Simulation summary

HSE06 predicts that Ga/Ta co-doped tetragonal ZrO2 (P42/nmc) with 12.5% Ga and 12.5% Ta on the cation sites (relaxed lattice parameters and positions (zero stress), one Zr24Ga4Ta4O64 SQS, no configurational averaging) (remark: not checked against measurements; the tetragonal cell is distorted, and is tetragonal only on average) has a computed electronic band gap (counting any defect levels) of 5.50 eV.
r²SCAN gives an O atom (bonded to 2 In and 1 Ga; 2.40 Å from the defect) at interstitial H (charge +1; as a hydroxyl; nearest metals Zn at 2.5 Å, In at 2.7 Å, Ga at 2.8 Å, Ga at 3.0 Å and In at 3.1 Å) in amorphous In-Ga-Zn oxide (In:Ga:Zn = 3:1:2) (remark: such values missed their lab check; a learned potential made the glass; the structure isn't a minimum in HSE06) a NQCC C_Q for ¹⁷O of 3.75 MHz and a η_Q of 0.57.
PBEsol predicts that the band of the Ge-Si stretch of SiH3 bonded to Ge (mixed with the motion of the slab's own bonds; one mode per cell) at the reacting site after the step SiH4(g) → SiH3* + H* (at the two atoms of one dimer (bare Si and bare Ge)) on otherwise H-covered Si(001)-2×1 (2.4 nm² cell) (remark: not checked against measurements; the product may have lower forms) has an infrared intensity I_⊥ (per cell, field perpendicular to the surface plane) of 0.0 km/mol.
HISS predicts that H at an interstitial site in amorphous In-Ga-Zn oxide (In:Ga:Zn = 2:1:3 at. ratio) (162-atom supercell, sample 1, E_F at the CBM, referenced to ½H2) (remark: a learned potential made the glass; the activation energy is too high, to judge by measurements) has a formation plus migration energy for long-range diffusion, from the lowest-energy site, charge state +1 of 0.54 eV.
r2SCAN+rVV10//rev-vdW-DF2 gives the elementary step SiF2CH3* → SiFCH3* + F* at the Ni/Si-terminated (111) surface of NiSi (remark: the same calculation in rev-vdW-DF2 missed its lab check) a barrier height from the adsorbed reactant to the transition state of 0.60 eV.
harmonic transition-state theory on optB88-vdW//rev-vdW-DF2 predicts that H scission step SiHOC(CH3)(CHC(CH3)(O))* → SiOC(CH3)(CHC(CH3)(O))* + H* on the (110) facet of Mo (remark: the same calculation in rev-vdW-DF2 missed its lab check on barriers) has a log10(k_1/s⁻¹), forward step, T = 200 °C of 9.3, a log10(k_1/s⁻¹), forward step, T = 300 °C of 9.9, a log10(k_1/s⁻¹), forward step, T = 400 °C of 10.4 and a log10 of the reverse rate constant in s⁻¹ at 300 °C, per site at unit coverages of 8.8.
r2SCAN on r2SCAN+rVV10 geometries gives a Cl atom (bonded to 3 Ta of the surface; Cl-surface Ta 2.52 to 2.72 Å) of reacted AlCl3 (split into Al (on Ta) and 3 × Cl (on Ta)) on clean (110) surface of tantalum (0.81 nm⁻² coverage) (remark: other products may be lower) a ground-state partial charge on Cl from Bader analysis of -0.73 e, a q_Bader(Cl) with the core hole (hole charge included) of -0.18 e and a change in adsorbate Bader electron population from the ground state to the core-hole state (overestimates electron transfer) of 0.49.
HSE06 predicts that Si-doped t-ZrO2 (P42/nmc) at 6.25% of cation sites, with dopants filling successive neighbouring cation planes perpendicular to the polar-phase c axis (variable-cell relaxation to zero stress, Zr30Si2O64 supercell) (remark: not checked against measurements; the tetragonal cell is distorted, and is tetragonal only on average) has a mean optical dielectric constant of 4.62.
r2SCAN+rVV10 gives H at the coincidence interface of Ir(111) with two sheets of graphene (most stable interstitial site, one solute atom per 0.83 nm², matched at 13:16 surface cells, rotated by 13.9°, graphene strained by -0.5% and -0.5%) (remark: not checked against measurements; an idealized interface, with no sites tried inside the graphene) a solute trapping energy relative to an interstitial site in bulk Ir, negative if trapped of -1.47 eV.
CCSD(T)//ωB97X-D3(BJ) predicts that the reaction CF2ClI(g) → CF2I(g) + Cl(g) (remark: not checked against measurements) has a bond dissociation energy (BDE) at 0 K of 3.36 eV.
RPBE ΔSCF on r2SCAN+rVV10 geometries predicts that an O atom (bonded to 2 H, and to Ru of the surface) of intact adsorbed H2O on Ru(0001) surface with a 1/4 ML p(2×2) oxygen adlayer in hcp hollow sites (0.99 nm⁻² coverage) (remark: not checked against measurements) has a ΔBE(O 1s) vs. O bonded to 2 H in gas-phase H2O, after adding the work function Φ of the adsorbate-free surface of -1.28 eV.
PBEsol + Boltzmann transport with a constant relaxation time predicts that CaCdGe [P-62m, No. 189] (DFT-r2SCAN optimised crystal structure) (remark: the same calculation in r2SCAN missed its lab check on Hall coefficients for a constant mean free path; a component's sign depends on the scattering that is assumed) has a normal Hall coefficient at 295 K (low field along a, negative for n-type conduction) of -30.1 ×10⁻¹⁰ m³/C, an ordinary Hall coefficient R_0 in the low-field limit (T = 295 K, H ∥ c, negative for electrons) of -0.680 ×10⁻¹⁰ m³/C and an ordinary ⟨R_H⟩ (295 K, B → 0, orientation average) of -20.3 ×10⁻¹⁰ m³/C.
LDA gives wz-GaN with a cation-site Sc concentration of 50% ((0001) layer biaxially strained by -2%, one Ga24Sc24N48 quasirandom cell, no configurational averaging) (remark: not checked against measurements) a piezoelectric coupling coefficient k_t^2 of 14.3 %.
DLPNO-CCSD(T)/CBS//B3LYP-D4 plus ωB97M-V/SMD solvation with no outer waters gives the aqueous reaction of [Ag(H2O)5]⁺ with C2H7NO to form [Ag(C2H7NO)(H2O)]⁺ and 4 H2O (ligand, in any protonation state: ethanolamine) (remark: the same calculation in ωB97M-V/SMD missed its lab check; the method's mean absolute error on like measurements is 9.5 log units; a structure keeps a stray imaginary mode) a log₁₀ K_bind (25 °C) of 10.3.
RPBE-D3//r2SCAN+rVV10 predicts that adsorbed AlCl3 on alpha-cristobalite SiO2(101), 4.9 single SiOH/nm² (molecular adsorption, coverage 0.61 nm⁻²) (remark: the same calculation in r2SCAN+rVV10 missed its lab check) has an adsorption energy using one-half the total energy of free Al2Cl6 as the zero of -0.81 eV.
HSE06 on r2SCAN geometries predicts that 4H-SiC:Ge (P63mc, [Ge] = 3.0×10²¹ cm⁻³, 6.25% of C sites) (neutral dopants periodically arranged on hexagonal sites (4 Si neighbors, symmetry 3m), undoped lattice constants from r2SCAN, SOC omitted) (remark: not checked against measurements; another form is close in energy, and other methods may prefer it) has a ΔE_CBM (doped minus undoped, host cores aligned) of -0.041 eV, a conduction-band-edge spectral weight after doping of 95 % and a CBM weight on Ge of 5.4 %.